Within PBEsol, L12 Ni3Ge (under an applied pressure of 9 GPa) is found to have a density ρ of 9.785 g/cm3, a nearest-neighbor distance averaged over all atoms of 2.462 Å and a d_avg (Ni site to first-shell neighbours) of 2.516 Å.